First-principles data

Calculations on interstitial gold (Auᵢ) diffusion in BN [F4̄3m] (zinc-blende, -1 charge state) with hybrid DFT (HSE06) yield an energy barrier for three-dimensional migration of 5.75 eV.